{"compound": "Bi3Tl3Se2STe3", "space_group": "Cm", "method": "OFR2", "electron effective mass m* [m_e]": 0.12}
{"compound": "Zr3S2Se4", "space_group": "R3", "system": "-1% uniaxial strain along [0001]", "method": "PET-OMat-S+D3(BJ) (machine-learned potential)", "lowest Γ-point phonon frequency excluding acoustic modes (imaginary reported as negative) [cm^-1]": 71.21}
{"compound": "ScAl3N4", "space_group": "Amm2", "system": "-1% biaxial strain in the (010) plane", "method": "G0W0+BSE", "index of refraction n at a wavelength of 589 nm accounting for electron-hole attraction": 2.336}
{"compound": "Sr2ZnCdO2S2", "space_group": "Cm", "method": "r2SCAN+D3(BJ)", "mean high-frequency relative permittivity": 4.287, "direction-averaged n(0)": 2.071}
{"compound": "Hf3Ru6InGa2", "space_group": "Immm", "method": "r²SCAN", "mean nearest-neighbour (NN) distance of gallium for a coordination number of 8 [Å]": 2.706}
{"compound": "ordered Hf0.5Ti2.5WZn2", "space_group": "I4/mmm", "method": "PBEsol", "c33 [GPa]": 170.5, "c44 [GPa]": 75.99, "ν_VRH": 0.313, "longitudinal wave velocity of the polycrystalline aggregate [km s⁻¹]": 4.896, "vt (polycrystal) [km s⁻¹]": 2.556, "Debye temperature from elastic wave velocities [K]": 340.2}
{"compound": "Cs2KLa3Te5Se", "space_group": "P1", "method": "r²SCAN", "remark": "doubtful", "electron effective mass m* [m_e]": 0.63}
{"compound": "MgBiSe2Br", "space_group": "C2/m", "method": "r2SCAN+D4", "remark": "doubtful: it includes the strain energy of another functional's geometry", "ΔEf [eV atom⁻¹]": -1.09}
{"compound": "ordered InP0.2As0.8", "space_group": "I-4", "method": "PBEsol", "volume [A^3/atom]": 27.6}
{"compound": "Ru4Al3Ge", "space_group": "Pmmm", "method": "PBEsol", "volume [A^3/atom]": 13.2}
{"compound": "Ga3AlP3N", "space_group": "Pm", "method": "mBJ", "calculated electronic band gap [eV]": 0.85}
{"compound": "V3Rh2Pt", "space_group": "P4/mmm", "method": "SevenNet-0 (machine-learned potential)", "volume [A^3/atom]": 13.9}